{"formula": "C_N in the TiN(001)/m-HfO2(010)/TiN(001) stack with 3.7 excess O per nm²", "case": "electrode termination layer at interface 1, number of Ti neighbours = 5, sheet density 9.4×10¹³/cm²", "xc": "DFT-HSE06", "remark": "one site in one model; not checked against measurements", "formation energy at the electrode's Fermi level (against graphite and N2 molecules) [eV]": 1.93}
{"formula": "an O vacancy in a stack of orthorhombic Hf0.5Zr0.5O2 between TiN(111) electrodes with 5.6 more O per nm²", "case": "8.9 Å from the electrode's outer plane at interface 1, in the orthorhombic Hf0.5Zr0.5O2, at a site bonded to 2 Hf + 2 Zr, 6.3×10¹³ per cm²", "xc": "LAK", "remark": "one site in one model; not checked against measurements", "formation energy at the electrode's Fermi level (against O2 molecules) [eV]": 6.26, "scavenging energy to move this site's O into the electrode (negative if favourable) (between the electrode's inner atoms) [eV]": 7.73, "scavenging energy to move this site's O into the electrode (negative if favourable) (in a vacancy of N that the electrode already has) [eV]": 1.42, "energy to move this site's O to the nearer interface (negative if favourable) [eV]": 1.72}